Computed values

Q: What does scalar-relativistic r2SCAN give for an isolated pair of neutral C and Pd atoms (lowest electronic state found, relative to the separate atoms) (remark: not checked against measurements)?
A: The interaction energy at a separation of 0.15 Å is 9087.8 eV, the interaction energy at a separation of 0.2 Å is 5359.3 eV, the interaction energy at a separation of 0.25 Å is 3377.4 eV, the interaction energy at a separation of 0.3 Å is 2210.1 eV, the interaction energy at a separation of 0.35 Å is 1501.2 eV and the interaction energy at a separation of 0.4 Å is 1057.8 eV.

Task: estimate the harmonic transition-state theory on rev-vdW-DF2 result for the reaction AlI* → Al* + I* on Al-terminated γ-TiAl(110) (remark: this method missed its lab check on barriers).
Answer: log10 kf(200 °C) in s⁻¹ 4.5, log10 kf(300 °C) in s⁻¹ 5.9, log10 kf(400 °C) in s⁻¹ 6.9, log10 of the reverse rate coefficient in s⁻¹ per surface site at 300 °C, for unit coverages of the reacting species 12.1 and log10 of the reaction probability per gas-surface collision at 300 °C 0.0

Task: estimate the r2SCAN on HSE06 geometries result for an interstitial copper atom in low quartz (SiO2) (charge 0, spin 1/2, about C2 symmetry, nucleus: O with 2 Si at 1.60 to 1.71 Å, 2.5 Å from the atom with the most spin, mean of 2 alike) (remark: this charge is never the stable one; in a test radical the isotropic part was over 25% off the all-electron value).
Answer: isotropic ¹⁷O hyperfine constant A_iso -124 MHz and b(¹⁷O) in A∥ = a + 2b -24.5 MHz

Q: What does r2SCAN+rVV10 give for WF6 adsorbed on bare Ru(0001) (1.01 nm² cell)?
A: The adsorption-induced change in cell dipole moment, positive with the positive end outward is -0.52 e Å, the change in work function upon adsorption is 0.89 eV, the ZPE correction to E_ads is -0.01 eV and the entropy change upon adsorption within the harmonic approximation, T = 250 °C, p = 1 bar is -173 J/(mol K).

Q: What does DFT-r2SCAN give for an O atom (neighbours Ga at 1.86 Å (which has 4 O), Zn at 1.91 Å (4 O), Ga at 1.93 Å (5 O); 2.43 Å from the defect) at interstitial H (charge 0; as H on metal; nearest metals Zn at 1.8 Å, Zn at 2.4 Å, Ga at 2.4 Å, In at 2.5 Å and In at 2.9 Å) in amorphous InGaZnO4 (a-InGaZnO4) (remark: a learned potential made the glass; this form is never the stable one in HSE06)?
A: The ¹⁷O a_iso is -25.5 MHz, the smallest-magnitude principal value of the ¹⁷O hyperfine tensor is -9.8 MHz, the principal ¹⁷O hyperfine coupling constant of intermediate magnitude is -10.0 MHz and the principal ¹⁷O hyperfine coupling constant of largest magnitude is -56.8 MHz.

Task: estimate the DFT (LDA) result for polar orthorhombic ZrO2 whose cation sites are 3.12% Al and 3.12% Sc, with 1.56% of the O sites vacant to compensate (stress-free, one quasi-random Zr30AlScO63 cell, single domain, axis 1 the long one and 3 along the polarization as counted from fluorite) (remark: not checked against measurements).
Answer: elastic constant C11 369 GPa, elastic constant C22 389 GPa, elastic constant C33 384 GPa, elastic constant C23 135 GPa, elastic constant C13 124 GPa and elastic constant C12 158 GPa

Q: What does r2SCAN+rVV10 with PBEsol's Born charges and ε∞ give for Ruddlesden-Popper Ca2ZrO4 ((001) film at -2% biaxial strain, space group Pbca, the ideal Ruddlesden-Popper cell's axes a ≤ b, single domain at 0 K and fixed strain) (remark: not checked against measurements)?
A: The relative permittivity normal to the film between −1 and +1 MV/cm is 15.9, the P_ind normal to the film (E = 1 MV/cm) is 1.32 μC/cm² and the ESD (1 MV/cm, field normal to film) is 0.66 J/cm³.

Task: estimate the B2GP-PLYP-D3(BJ)//ωB97X-D3(BJ) result for gaseous InCl2(NSi2H6) (name: dichloro(disilylamido)indium) (remark: not checked against measurements).
Answer: ionisation energy (vertical) 9.92 eV, EA_vert 0.87 eV, adiabatic electron affinity Eea 2.24 eV and E(neutral) − E(anion) at the anion's equilibrium geometry 3.41 eV

Task: estimate the CCSD(T)//ωB97X-D3(BJ) result for the gas-phase dissociative ionization e⁻ + NEtMe2 → CH2NMe2 + CH3⁺ + 2 e⁻ (parent molecule: ethyldimethylamine).
Answer: thermochemical threshold at 0 K 13.24 eV

Q: What does rev-vdW-DF2 give for Ge_In defect in a free-standing InSe monolayer (remark: not checked against measurements)?
A: The formation energy when neutral (from diamond-structure Ge and solid In) is 1.27 eV.

Task: estimate the r2SCAN+rVV10 result for pseudomorphic Ta on Al(110) (1 monolayer).
Answer: work function 4.42 eV, minimum first-layer–substrate Al distance 2.70 Å, absolute Hirshfeld spin moment per atom of the top layer 0.64 μB and top-layer d-band centroid relative to the Fermi energy 0.59 eV

Q: What does ωB97M-V//ωB97X-D3(BJ) give for gaseous SiCpH3 (name: (cyclopentadienyl)silane) (remark: the ion is at best metastable)?
A: The Si(3p) character of the attached electron's orbital at the anion's equilibrium geometry is 47 %, the C(2p) character of the attached electron's orbital at the anion's equilibrium geometry is 33 %, the Si(3s) character of the attached electron's orbital at the anion's equilibrium geometry is 12 %, the H(1s) character of the attached electron's orbital at the anion's equilibrium geometry is 6 % and the RMS radius of the excess-electron orbital in the relaxed anion is 2.3 Å.